First-principles data

At the a learned potential (on structures that it relaxed and DFT didn't) level, spinel LiCoNbO4 (ion: Li, by: vacancy, directions: 1) shows a MLIP migration energy for vacancy-mediated Li diffusion along the most favorable pathway of 0.10 eV. At the a learned potential (on structures that it relaxed and DFT didn't) level, LiSc2NbO6 [Pmn21, orthorhombic] (ion: Li, by: vacancy, directions: 1) shows a MLIP migration energy for vacancy-mediated Li diffusion along the most favorable pathway of 0.92 eV. According to a learned potential (on structures that it relaxed and DFT didn't), LiYSiO4 [Cc, monoclinic] (ion: Li, by: vacancy, directions: 1) has a MLIP migration energy for vacancy-mediated Li diffusion along the most favorable pathway of 1.39 eV. At the a learned potential (on structures that it relaxed and DFT didn't) level, Li3Mn2(PO4)3 [P21/c, monoclinic] (ion: Li, by: vacancy, directions: 1) shows a MLIP migration energy for vacancy-mediated Li diffusion along the most favorable pathway of 0.26 eV.